Calculated properties

| crystal | space group | system | method | remark | highest zone-center phonon frequency [cm⁻¹] |
|---|---|---|---|---|---|
| CaPb2S3 | P-3m1 | - | SevenNet-0 (machine-learned potential) | without LO-TO splitting | 265 |
| tetragonal MnCo4Ni4 | I4/mmm, no. 139 | - | PBEsol | without LO-TO splitting | 271 |
| monoclinic RuRhCo4 | C2/m, no. 12 | - | PBEsol | without LO-TO splitting | 436 |
| hexagonal TaCr6Ge6 | P6/mmm, no. 191 | - | PET-OMat-S (machine-learned potential) | without LO-TO splitting | 349 |
| FrRb2Ag3Sb2 | R-3m | - | PBEsol | without LO-TO splitting | 202 |
| hexagonal FeCoZn | P63/mmc, no. 194 | - | PET-OMat-S (machine-learned potential) | without LO-TO splitting | 269 |
| YSO | Cm | - | MACE-MPA-0 (machine-learned potential) | without LO-TO splitting | 700 |
| trigonal Y3TiAl2O9 | P-3m1, no. 164 | - | MACE-MPA-0 (machine-learned potential) | without LO-TO splitting | 832 |
| CoAu4Ni2Cu | P4mm | - | r2SCAN | doubtful; without LO-TO splitting | 219 |
| monoclinic Pt2Pd2Ni5 | C2/m, no. 12 | - | EAM (force field) | without LO-TO splitting | 249 |
| BaSrLi2S2F2 | P4mm | - | vdW-DF2 | without LO-TO splitting | 429 |
| C26H8I2F14N2O4 | P-1 | - | HSE06+D3(BJ) | without LO-TO splitting | 3224 |
| AlB7P6As2 | P3m1 | - | MACE-MPA-0 (machine-learned potential) | without LO-TO splitting | 543 |
| XeF4 | I4/m | at 8 GPa | r2SCAN+D3(BJ) | without LO-TO splitting | 550 |
| Rh6CoPt | Cmmm | - | PBEsol | without LO-TO splitting | 256 |
| monoclinic B4N2PAs | Cm, no. 8 | - | PBEsol | without LO-TO splitting | 960 |